* V4InGeN2 in P-6m2: TPSS (remark: doubtful: it includes the strain energy of another functional's geometry) formation enthalpy -0.70 eV atom⁻¹
* ZnCrP2O7 in P1: r2SCAN meta-GGA calculated band gap 1.60 eV
* ZnHg3Se4 in R3m: r2SCAN meta-GGA lowest zone-center optical phonon frequency (negative if imaginary) 17.25 1/cm
* Hf2VIrO8 in Cmm2, on the lattice of Hf2NbIrO8: HSE06 hybrid DFT calculated band gap 1.24 eV